DFT results

amorphous gallium-zinc oxide (2:1 Ga:Zn), O atom (bonded to 1 Ga and 2 Zn; 1.66 Å from the defect) at interstitial H (charge +1; as a hydroxyl; nearest metals Ga at 2.4 Å, Zn at 2.5 Å, Ga at 2.5 Å, Ga at 2.6 Å and Zn at 3.3 Å) by DFT-r2SCAN (remark: not checked against measurements; a learned potential made the glass; without the cell's charged background, about 0.2 eV higher per unit of positive charge; with the core hole its sign may differ) → initial-state O 1s core-level binding energy shift relative to the O average in the defect-free film 0.39 eV, defect-induced initial-state shift in the O 1s binding energy of the same atom 0.63 eV
In-Ga-Zn oxide (amorphous, 4:1:1 metal atomic ratio), O atom (bonded to 1 In, 2 Ga and 1 Zn; 3.05 Å from the defect) at an O vacancy with one H 3.5 Å away (charge -1; as H on metal; the missing O was bonded to 2 In and 1 Ga; the metals nearest to the vacant site are In at 1.7 Å, In at 1.8 Å, In at 2.1 Å, In at 3.0 Å and In at 3.6 Å) by DFT-r2SCAN (remark: not checked against measurements; a learned potential made the glass; it may ionize in a larger cell; metals trap two of the electrons, and in HSE06 such forms are almost never as stable as charge +1; without the cell's charged background, about 0.2 eV higher per unit of positive charge; with the core hole its sign may differ) → initial-state O 1s core-level binding energy shift relative to the O average in the defect-free film -0.05 eV, defect-induced initial-state shift in the O 1s binding energy of the same atom 0.07 eV
In-Ga-Zn oxide (amorphous, 3:2:1 metal atomic ratio), O atom (bonded to 2 Ga and 1 Zn; 3.69 Å from the defect) at an O vacancy holding one H (charge -1; as H on metal; the missing O was bonded to 1 In, 1 Ga and 2 Zn; nearest metals Ga at 1.8 Å, Zn at 2.1 Å, In at 2.4 Å, Zn at 2.7 Å and Ga at 3.2 Å) by DFT-r2SCAN (remark: not checked against measurements; a learned potential made the glass; it may ionize in a larger cell; metals trap two of the electrons, and in HSE06 such forms are almost never as stable as charge +1; without the cell's charged background, about 0.2 eV higher per unit of positive charge; with the core hole its sign may differ) → initial-state O 1s core-level binding energy shift relative to the O average in the defect-free film 0.16 eV, defect-induced initial-state shift in the O 1s binding energy of the same atom 0.10 eV
In-Ga-Zn oxide (amorphous, 2:3:1 metal atomic ratio), O atom (bonded to 2 In, 1 Ga and 1 Zn; 3.58 Å from the defect) at interstitial H (charge +1; as a hydroxyl; nearest metals Ga at 2.5 Å, Zn at 2.6 Å, Zn at 2.8 Å, In at 2.9 Å and In at 2.9 Å) by DFT-r2SCAN (remark: not checked against measurements; a learned potential made the glass; without the cell's charged background, about 0.2 eV higher per unit of positive charge; with the core hole its sign may differ) → initial-state O 1s core-level binding energy shift relative to the O average in the defect-free film 0.49 eV, defect-induced initial-state shift in the O 1s binding energy of the same atom 0.18 eV
amorphous In-Ga oxide (In:Ga = 1:2), O atom (bonded to 3 In and 1 Ga; 3.73 Å from the defect) at an O vacancy (charge +2; the missing O was bonded to 2 In and 2 Ga; nearest metals In at 2.0 Å, Ga at 2.3 Å, Ga at 2.4 Å, In at 2.5 Å and In at 3.5 Å) by DFT-r2SCAN (remark: not checked against measurements; a learned potential made the glass; without the cell's charged background, about 0.2 eV higher per unit of positive charge; with the core hole its sign may differ) → initial-state O 1s core-level binding energy shift relative to the O average in the defect-free film -0.18 eV, defect-induced initial-state shift in the O 1s binding energy of the same atom 0.05 eV
amorphous indium-zinc oxide (1:2 In:Zn), O atom (bonded to 1 In and 3 Zn; 2.99 Å from the defect) at interstitial H (charge -1; as H on metal; nearest metals Zn at 1.7 Å, In at 2.0 Å, Zn at 2.7 Å, In at 2.8 Å and Zn at 2.9 Å) by DFT-r2SCAN (remark: not checked against measurements; a learned potential made the glass; usually not the lowest form at this charge; includes a lasting rearrangement of the glass; without the cell's charged background, about 0.2 eV higher per unit of positive charge; with the core hole its sign may differ) → initial-state O 1s core-level binding energy shift relative to the O average in the defect-free film 0.27 eV, defect-induced initial-state shift in the O 1s binding energy of the same atom 0.20 eV
amorphous indium-gallium oxide (1:1 In:Ga), O atom (bonded to 1 In and 2 Ga; 3.43 Å from the defect) at interstitial H (charge -1; as a hydroxyl; nearest metals Ga at 2.6 Å, In at 2.6 Å, In at 2.6 Å, Ga at 3.1 Å and In at 3.2 Å) by DFT-r2SCAN (remark: not checked against measurements; a learned potential made the glass; it may ionize in a larger cell; metals trap two of the electrons, and in HSE06 such forms are almost never as stable as charge +1; includes a lasting rearrangement of the glass; without the cell's charged background, about 0.2 eV higher per unit of positive charge; with the core hole its sign may differ) → initial-state O 1s core-level binding energy shift relative to the O average in the defect-free film 0.33 eV, defect-induced initial-state shift in the O 1s binding energy of the same atom 0.17 eV
amorphous gallium-zinc oxide (1:5 Ga:Zn), O atom (bonded to 1 Ga and 3 Zn; 3.49 Å from the defect) at an O vacancy (charge 0; the missing O was bonded to 1 Ga and 2 Zn; nearest metals Zn at 1.6 Å, Zn at 1.6 Å, Ga at 2.4 Å, Zn at 2.7 Å and Zn at 2.8 Å) by DFT-r2SCAN (remark: not checked against measurements; a learned potential made the glass; with the core hole its sign may differ) → initial-state O 1s core-level binding energy shift relative to the O average in the defect-free film 0.37 eV, defect-induced initial-state shift in the O 1s binding energy of the same atom -0.20 eV
In-Ga-Zn oxide (amorphous, 5:1:3 metal atomic ratio), O atom (bonded to 2 In and 1 Zn; 3.99 Å from the defect) at interstitial H (charge -1; as a hydroxyl; nearest metals In at 2.5 Å, In at 2.6 Å, In at 2.6 Å, Ga at 2.7 Å and Zn at 3.0 Å) by DFT-r2SCAN (remark: not checked against measurements; a learned potential made the glass; it may ionize in a larger cell; metals trap two of the electrons, and in HSE06 such forms are almost never as stable as charge +1; without the cell's charged background, about 0.2 eV higher per unit of positive charge; with the core hole its sign may differ) → initial-state O 1s core-level binding energy shift relative to the O average in the defect-free film -0.57 eV, defect-induced initial-state shift in the O 1s binding energy of the same atom 0.11 eV
Ga2O3 in the amorphous state, O atom (bonded to 3 Ga; 3.78 Å from the defect) at an O vacancy holding one H (charge -1; as H on metal; the missing O was bonded to 3 Ga; nearest metals Ga at 1.5 Å, Ga at 1.7 Å, Ga at 2.0 Å, Ga at 3.1 Å and Ga at 3.3 Å) by DFT-r2SCAN (remark: not checked against measurements; a learned potential made the glass; metals trap two of the electrons; without the cell's charged background, about 0.2 eV higher per unit of positive charge; with the core hole its sign may differ) → initial-state O 1s core-level binding energy shift relative to the O average in the defect-free film 0.35 eV, defect-induced initial-state shift in the O 1s binding energy of the same atom -0.07 eV
amorphous In-Zn oxide (In:Zn = 1:1), O atom (bonded to 3 In and 1 Zn; 3.55 Å from the defect) at an O vacancy holding one H (charge -1; as H on metal; the missing O was bonded to 1 In and 3 Zn; nearest metals Zn at 2.2 Å, Zn at 2.2 Å, Zn at 2.2 Å, In at 2.3 Å and Zn at 2.7 Å) by DFT-r2SCAN (remark: not checked against measurements; a learned potential made the glass; it may ionize in a larger cell; metals trap two of the electrons, and in HSE06 such forms are almost never as stable as charge +1; without the cell's charged background, about 0.2 eV higher per unit of positive charge; with the core hole its sign may differ) → initial-state O 1s core-level binding energy shift relative to the O average in the defect-free film -0.01 eV, defect-induced initial-state shift in the O 1s binding energy of the same atom -0.05 eV
amorphous In-Ga oxide (In:Ga = 1:5), O atom (bonded to 3 Ga; to 4 Ga without the defect; 2.92 Å from the defect) at an O vacancy (charge 0; the missing O was bonded to 3 Ga; nearest metals Ga at 1.4 Å, Ga at 1.7 Å, Ga at 2.1 Å, Ga at 3.1 Å and Ga at 3.6 Å) by DFT-r2SCAN (remark: not checked against measurements; a learned potential made the glass; with the core hole its sign may differ) → initial-state O 1s core-level binding energy shift relative to the O average in the defect-free film 0.29 eV, defect-induced initial-state shift in the O 1s binding energy of the same atom 0.21 eV